| Crystal | Symmetry | Method | Result |
|---|---|---|---|
| OsLi2KBr8 | P-1 | r2SCAN+rVV10 | magnitude of m_s(Os) with SOC 1.56 Bohr magnetons |
| VPb2CsBr8 | P-1 | r2SCAN+U+rVV10 | magnitude of m_s(V) with SOC 1.85 Bohr magnetons |
| NpP2S6 | P42/m | r2SCAN+rVV10 | magnitude of m_s(Np) with SOC 2.78 Bohr magnetons |
| Pu2PaK3Se6 | C2/m | r2SCAN+rVV10 | magnitude of m_s(Pa) with SOC 1.01 Bohr magnetons; magnitude of m_s(Pu) with SOC 4.89 Bohr magnetons; total m_s (with SOC) 11.61 μB per formula unit |
| Zr2NpNa3S6 | C2/m | r2SCAN | magnitude of m_s(Np) with SOC 3.34 Bohr magnetons |
| AlWCo2 | P4/mmm | r2SCAN | magnitude of m_s(Co) with SOC 1.16 Bohr magnetons |
| Ac2FePuO8 | P-1 | r2SCAN+U | magnitude of m_s(Fe) with SOC 2.56 Bohr magnetons; magnitude of m_s(Pu) with SOC 0.94 Bohr magnetons; total m_s (with SOC) 3.93 μB per formula unit |
| SnCeTl2Te4 | P2/m | r2SCAN+rVV10 | magnitude of m_s(Ce) with SOC 0.80 Bohr magnetons |
| ReBaF8 | P4/nmm | r2SCAN | magnitude of m_s(Re) with SOC 0.48 Bohr magnetons |
| C5H9N2O8Yb | C222_1 | r2SCAN+rVV10 | magnitude of m_s(Yb) with SOC 0.87 Bohr magnetons; total m_s (with SOC) 0.92 μB per formula unit |
| mullite-type Mn2YbO5 | - | r2SCAN+U | magnitude of m_s(Yb) with SOC 0.83 Bohr magnetons |
| NpHgTlBr6 | P312 | r2SCAN+rVV10 | magnitude of m_s(Np) with SOC 3.57 Bohr magnetons |
| UY2Li3Se6 | C2/m | r2SCAN | magnitude of m_s(U) with SOC 2.49 Bohr magnetons; total m_s (with SOC) 2.89 μB per formula unit |
| FeWV4 | P4/mmm | r2SCAN | magnitude of m_s(Fe) with SOC 2.25 Bohr magnetons |
| Ru2MnHf3 | P4/mmm | r2SCAN | magnitude of m_s(Mn) with SOC 2.75 Bohr magnetons |
| NbFeRbTe3 | P2_1/m | r2SCAN+rVV10 | magnitude of m_s(Fe) with SOC 2.95 Bohr magnetons; magnitude of m_s(Nb) with SOC 0.71 Bohr magnetons; total m_s (with SOC) 2.00 μB per formula unit |